Simulation summary

Within r2SCAN, orthorhombic Ti2Sn3(010) (Cmce, No. 64) (outermost layer Sn, subsurface Ti, Sn, Ti, Sn and Sn) is found to have a workfunction of 4.40 eV.